Calculated properties

Crystal	Symmetry	System	Method	Result
LiCa₄GaAs₄	Cm	+1.6% uniaxial deformation along [001]	GGA-PBE	d_max from As to its first coordination shell 3.110 Å; ⟨ε⊥⟩ -0.383 %
AlBAs₂	I2₁2₁2₁	-3% uniaxial deformation along [001]	r²SCAN	d_max from As to its first coordination shell 2.134 Å; ⟨ε⊥⟩ 0.855 %
ordered Ta₀.₅Nb₀.₅WAs₄	Cm	under biaxial strain of -3% in the (100) plane	r²SCAN	d_max from As to its first coordination shell 2.939 Å; out-of-plane strain ε⊥ for the (100) orientation 2.044 %
Ga5AlAs6	Cm	+1.6% uniaxial strain along [001]	GGA-PBEsol	d_max from As to its first coordination shell 2.482 Å; ⟨ε⊥⟩ -0.379 %
Ga₃PAs₂	Cm	+1% uniaxial deformation along [010]	GGA-PBE	d_max from As to its first coordination shell 2.510 Å; ⟨ε⊥⟩ -0.215 %
thortveitite-type Mg2As2O7	C2/m	-1% uniaxial strain along [100]	GGA-PBE	d_max from As to its first coordination shell 1.740 Å; ⟨ε⊥⟩ 0.287 %
Sn₄AsF₄Cl	Cm	pressurized to 6 GPa	rev-vdW-DF2	d_max from As to its first coordination shell 2.741 Å; volume change -15.54 %
ordered Ta₀.₅Nb₀.₅As₀.₅P₀.₅	Pmm2	-	r²SCAN	d_max from As to its first coordination shell 2.616 Å
ordered In₀.₁Ga₀.₁Al₀.₈As	Cm	under biaxial strain of -2% in the (100) plane	GGA-PBE	d_max from As to its first coordination shell 2.632 Å; out-of-plane strain ε⊥ for the (100) orientation 1.269 %
Zn2Ge2AsP3	C2	at 6 GPa	r²SCAN	d_max from As to its first coordination shell 2.388 Å; volume change -6.220 %
ordered Na₀.₅Li₀.₅Sn₂As₂	P2/m	under biaxial strain of -0.8% in the (001) plane	r²SCAN	d_max from As to its first coordination shell 3.012 Å; out-of-plane strain ε⊥ for the (001) orientation 0.489 %
ordered GaAs₀.₇₅Sb₀.₂₅	Cm	under biaxial strain of +1.5% in the (001) plane	GGA-PBEsol	d_max from As to its first coordination shell 2.504 Å; out-of-plane strain ε⊥ for the (001) orientation -1.177 %
lithium arsenate	Pmn2₁	+1.2% uniaxial deformation along [001]	GGA-PBEsol	d_max from As to its first coordination shell 1.725 Å; ⟨ε⊥⟩ -0.259 %
InGa₃Al₂P₂As₄	P1	-1% uniaxial deformation along [100]	GGA-PBEsol	d_max from As to its first coordination shell 2.600 Å; ⟨ε⊥⟩ 0.254 %
Mg₃PAs	Pmm2	under biaxial strain of -3% in the (010) plane	GGA-PBEsol	d_max from As to its first coordination shell 2.686 Å; out-of-plane strain ε⊥ for the (010) orientation 1.697 %
ordered AlAs₀.₇₅Sb₀.₂₅	Cm	under biaxial strain of +0.5% in the (010) plane	GGA-PBE	d_max from As to its first coordination shell 2.534 Å; out-of-plane strain ε⊥ for the (010) orientation -0.286 %